| Compound | Symmetry | Case | Functional | Remark | Result |
|---|---|---|---|---|---|
| CrMn3Te8 | No. 166 | free-standing 2D crystal, 1 layer | DFT-HSE06 | - | average DOS within approximately ±0.2 eV of the Fermi level 0.243 states/eV per atom; spin polarisation in the vicinity of the Fermi level 57.58 %; maximum local spin moment 3.925 μB |
| Sc2Co2Zn | - | (100) film, about 10 Å thick (on the ordered crystal's own axes) | DFT-PBEsol | - | average DOS within approximately ±0.2 eV of the Fermi level 0.742 states/eV per atom |
| (101) WRh surface | No. 123 | 4.5 Å film | DFT-r2SCAN | - | average DOS within approximately ±0.2 eV of the Fermi level 1.026 states/eV per atom |
| (111) La6NiSn2 surface | No. 225 | 5.9 Å film | r2SCAN+rVV10 | - | average DOS within approximately ±0.2 eV of the Fermi level 1.299 states/eV per atom |
| (001) Au4Cu2Zn3 surface | No. 12 | 17.7 Å film | DFT-PBEsol | - | average DOS within approximately ±0.2 eV of the Fermi level 0.290 states/eV per atom |
| Ti4IrCu | No. 123 | - | DFT-HSE06 | - | average DOS within approximately ±0.2 eV of the Fermi level 0.382 states/eV per atom |
| (010) DyMoB4 surface | No. 55 | 11.6 Å film | DFT-PBEsol | - | average DOS within approximately ±0.2 eV of the Fermi level 1.127 states/eV per atom; spin polarisation in the vicinity of the Fermi level -71.53 %; maximum local spin moment 4.814 μB |
| (10-10) Sr2PtIn6 surface | No. 164 | 11.2 Å film | DFT-PBEsol | doubtful | average DOS within approximately ±0.2 eV of the Fermi level 0.439 states/eV per atom |
| InAu2Sb | R-3m | - | HSE12s | - | average DOS within approximately ±0.2 eV of the Fermi level 0.392 states/eV per atom; average Fermi velocity 12.19 10⁵ m/s |
| HfTe | No. 187 | - | HSEsol | - | average DOS within approximately ±0.2 eV of the Fermi level 0.100 states/eV per atom |
| (110) FeB-type ZrGe surface | - | 6.8 Å film | BEEF-vdW | - | average DOS within approximately ±0.2 eV of the Fermi level 0.682 states/eV per atom |
| Nb4InTe4Se4 | F-43m | (001) surface, 5.5 Å film | DFT-r2SCAN | - | average DOS within approximately ±0.2 eV of the Fermi level 0.826 states/eV per atom |